DFT results

1. Ti7Sn4 [#166]: HSE06 computed band gap 0.00 eV
2. ZrAuCu(11-20) surface [#187], 13.4 Å thick film: r2SCAN+SOC work function 4.33 eV
3. NbVMo2B4 [Amm2], (010) surface, 7.9 Å film: PBEsol density of states within about 0.2 eV of the Fermi level 0.768 states/eV per atom
4. TiTa4NbGe3 [#146]: r2SCAN energy of formation 0.01 eV per atom
5. Pd4Au5(100) surface [#139], 4.3 Å thick film: LDA (remark: doubtful) work function 5.19 eV
6. GdCu, (110) film, about 12 Å thick, with Ag for the outermost Cu: PBEsol net moment 3.58 μB per atom
7. MoCr4(100) surface [#87], 12.9 Å thick film: HSE06 (remark: doubtful: it includes the strain energy of another functional's geometry) surface energy 3.64 J/m²
8. HfCu2In, slab model of the (110) surface, ~9 Å thick, outermost Cu replaced by Ni: HSE06 work function 4.10 eV
9. CaGa3Al [I4mm], neutral Al vacancy, 25-atom cell, from the pure elements: PET-MAD-S 1.6 (machine-learned potential) defect formation energy 0.55 eV
10. In7As5Sb2 [#8], V_Sb× center (site 1 of 2), relative to the pure elements, supercell of 42 atoms: r2SCAN+SOC (remark: doubtful: it includes the strain energy of another functional's geometry) defect formation energy 1.98 eV
11. HfTi2GeO8 [#8], In_Ti center (5-fold site), site fraction 1/6: vdW-DF-C09 (remark: doubtful) computed widest gap near the Fermi level 2.426 eV
12. double perovskite NaLa2IrO6, Li_i× center, 40-atom simulation cell: r2SCAN+D3(BJ) net spin moment of the cell 7 μB, largest spin moment on one atom 0.929 μB
13. Ba3MgO [Pm-3m], neutral Mg vacancy, 40-atom cell, from the pure elements: HSE06 (remark: doubtful: it includes the strain energy of another functional's geometry) defect formation energy 0.66 eV
14. Cd5ZnTe6(10-10) surface [#157], 20.4 Å thick film: LDA electron affinity 4.25 eV
15. Cr3Si-type V3Ge, Sb_Ge center, site fraction 1/8: LDA density of states within about 0.4 eV of the Fermi level 1.265 states/eV per atom
16. perovskite YVO3 [#62], Br_O center (4-fold site), site fraction 1/24: r2SCAN+D3(BJ) net spin moment of the cell 17 μB, largest spin moment on one atom 1.767 μB